First-principles data

Formula; Symmetry; Case; Theory; Remark; Result
PtAg3Au3In5; P3m1, No. 156; -; PBEsol; -; volume 21.1 Å³ per atom
Rb3NiO2; P4_2/mnm, No. 136; in the ferromagnetic phase; HSE06; -; largest spin moment on one atom 0.945 μB
Co2PtNi; Pmmm, No. 47; -; r2SCAN; -; magnetic moment 1.27 μB per atom
In2Hf2O7; C2/m; -; HSE06; -; electron effective mass 0.46 electron masses
SrAuGe2; Cmcm; -; BLYP; -; density of states within about 0.2 eV of the Fermi level 0.390 states/eV per atom
TlNa4Cl5; Immm; -; LDA; -; volume 22.6 Å³ per atom
PdPt4; C2/m, No. 12; -; EAM (force field); -; volume 14.9 Å³ per atom
AgCuCdSiTe4; I-4, No. 82; -; PET-OMat-S (machine-learned potential); -; "shear modulus (Hill average) 16.65 GPa; Young's modulus (Hill average) 44.17 GPa; elastic constant C11 57.24 GPa; elastic constant C12 36.23 GPa; elastic constant C13 35.42 GPa; elastic constant C33 54.17 GPa"
CoNiB2; Pmc2_1, No. 26; -; HSEsol; -; calculated band gap 0.00 eV
Ru2PtPdNi4; Pmm2; +2% biaxial strain in the (010) plane; r2SCAN; -; "longest distance from Ni to its first shell of neighbours 2.737 Å; strain normal to the (010) plane -2.410 %"
Co2PtNi3; P3m1, No. 156; biaxial ε∥ = -1.2%, (0001) plane; EAM (force field); -; volume 11.5 Å³ per atom
NiTe2; Pa-3; on the lattice of PdTe2; PET-MAD-S 1.6 (machine-learned potential); -; "longitudinal speed of sound in a polycrystal 2.736 km/s; transverse speed of sound in a polycrystal 1.388 km/s; elastic Debye temperature 157.8 K"
Pd2Al; C2/m, No. 12; -; r2SCAN; -; elastic Debye temperature 338.5 K
α-CF4; C2/c, No. 15; biaxial ε∥ = +1%, (001) plane; HSE06+D3; -; calculated band gap 11.78 eV
MnPt2Al; Cmmm, No. 65; -; PBEsol; not the ground state; longest distance from Pt to its first shell of neighbours 2.843 Å
Mg2CdSe2Te; Cmc2_1, No. 36; -; LDA; doubtful: it includes the strain energy of another functional's geometry; formation energy -0.89 eV per atom
TiMoTaC3; C2/m, No. 12; -; PET-OMat-S (machine-learned potential); -; "shear modulus (Hill average) 180.5 GPa; Young's modulus (Hill average) 449.9 GPa; highest zone-centre vibration of the computed cell 699.7 cm⁻¹; energy relative to the Imm2 order 3.040 meV/atom; Poisson's ratio (Hill average) 0.246; longitudinal speed of sound in a polycrystal 7.541 km/s"
FeRh5Ni2; I4/mmm, No. 139; -; PET-OMat-S (machine-learned potential); -; volume 12.9 Å³ per atom
PbGeBr4; C2/m, No. 12; -; rVV10; -; lowest optical phonon at the zone centre (negative if imaginary) -39.37 cm⁻¹
1T-TiTe2; -; uniaxial [11-20] strain of -1%; HSE06+D3(BJ); -; "density of states within about 0.2 eV of the Fermi level 0.312 states/eV per atom; mean Fermi velocity 5.676 10⁵ m/s; energy relative to the unstrained cell 0.595 meV/atom; uniaxial stress, positive in tension -0.805 GPa"
KRhGeS4; Imma, No. 74; keeping the AgRhGeS4 lattice; r2SCAN; -; median energy of the optical transitions 4.608 eV
RuO4; C2/c, No. 15; biaxial ε∥ = +1%, (001) plane; LDA; -; volume 13.4 Å³ per atom
LaCdPTe; R-3m; -; PBEsol; -; "shear modulus (Hill average) 9.26 GPa; Young's modulus (Hill average) 24.99 GPa; elastic constant C11 76.58 GPa; elastic constant C12 21.82 GPa; elastic constant C13 13.28 GPa"
Pd4AuCuSn4; Pm, No. 6; [010] axis strained by +3.6%, remaining dimensions unchanged; HSE06; -; calculated band gap 0.00 eV